Computed values

According to HSE06, Al on Sn's site next to In on Sn's site in rutile SnO2 in P42/mnm (remark: the host may rearrange around Al_Sn–In_Sn(+1)) has a total spin moment for q = +1 of 1 μ_B.